Computed values

compound & space group & system & functional & ionization energy [eV] & experiment \\
\hline
potassium sodium chloride (K$_{2}$Na$_{3}$Cl$_{5}$) & I4/mmm & (100) slab, slab thickness = 8.4 Å & DFT-r2SCAN & 6.30 & - \\
wurtzite GaAs & P63mc & (10-10) surface, 6.9 Å film & HSE06@PBE & 5.31 & GaAs (phase not stated): ionisation energy 5.47 eV (photothreshold) \\